DFT results

We ran r²SCAN on tetragonal intermetallic Sc₄Mg₃Co in P4/mmm and found that its unscreened intraband plasma energy is 3.56 eV, its lowest principal unscreened plasma frequency is 2.06 eV, its ħω of the lowest plasmon is 12.49 eV, its plasmonic figure of merit −ε′/ε″ at 633 nm is 0.25, its fraction of incident sunlight absorbed by an opaque specimen is 42 % and its visible transmittance T_vis at a film thickness of 10 nm is 32 %.
We ran r²SCAN on monoclinic intermetallic HfPtZn₁₁ in C2/m and found that its unscreened intraband plasma energy is 5.05 eV, its lowest principal unscreened plasma frequency is 4.46 eV, its ħω of the lowest plasmon is 13.21 eV, its plasmonic figure of merit −ε′/ε″ at 633 nm is 0.25, its fraction of incident sunlight absorbed by an opaque specimen is 35 % and its visible transmittance T_vis at a film thickness of 10 nm is 23 %.
We ran r²SCAN on cubic intermetallic YCu₄Ag in F4̄3m and found that its unscreened intraband plasma energy is 3.74 eV, its ħω of the lowest plasmon is 10.03 eV, its plasmonic figure of merit −ε′/ε″ at 633 nm is 0.16, its fraction of incident sunlight absorbed by an opaque specimen is 37 %, its visible transmittance T_vis at a film thickness of 10 nm is 25 % and its average interband ε₂ between 800 and 2500 nm is 34.
When orthorhombic intermetallic Pt₅Cu₆Zn in Immm is calculated with r²SCAN, the unscreened intraband plasma energy is 5.24 eV, the lowest principal unscreened plasma frequency is 4.69 eV, the plasmonic figure of merit −ε′/ε″ at 633 nm is 0.34, the fraction of incident sunlight absorbed by an opaque specimen is 33 %, the visible transmittance T_vis at a film thickness of 10 nm is 21 % and the spectral width of the indefinite-permittivity range is 0.00 eV.
We ran r²SCAN on Ag2Au2Zn7 in C2/m and found that its unscreened intraband plasma energy is 7.89 eV, its lowest principal unscreened plasma frequency is 7.30 eV, its ħω of the lowest plasmon is 9.70 eV, its plasmonic figure of merit −ε′/ε″ at 633 nm is 1.1, its fraction of incident sunlight absorbed by an opaque specimen is 20 % and its visible transmittance T_vis at a film thickness of 10 nm is 22 %.
When Sr3Mg2Zn9 in Immm is calculated with r²SCAN, the unscreened intraband plasma energy is 3.74 eV, the lowest principal unscreened plasma frequency is 3.49 eV, the ħω of the lowest plasmon is 11.06 eV, the plasmonic figure of merit −ε′/ε″ at 633 nm is 0.60, the fraction of incident sunlight absorbed by an opaque specimen is 31 % and the visible transmittance T_vis at a film thickness of 10 nm is 23 %.
We ran r²SCAN on monoclinic intermetallic Y₂Ni₂Cu₃ in C2/m and found that its unscreened intraband plasma energy is 4.03 eV, its lowest principal unscreened plasma frequency is 2.73 eV, its ħω of the lowest plasmon is 12.40 eV, its plasmonic figure of merit −ε′/ε″ at 633 nm is 0.28, its fraction of incident sunlight absorbed by an opaque specimen is 37 % and its visible transmittance T_vis at a film thickness of 10 nm is 25 %.
We ran r²SCAN on tetragonal intermetallic YNiGa₆ in P4/mmm and found that its unscreened intraband plasma energy is 5.16 eV, its lowest principal unscreened plasma frequency is 3.92 eV, its ħω of the lowest plasmon is 14.64 eV, its fraction of incident sunlight absorbed by an opaque specimen is 36 %, its visible transmittance T_vis at a film thickness of 10 nm is 16 % and its spectral width of the indefinite-permittivity range is 0.00 eV.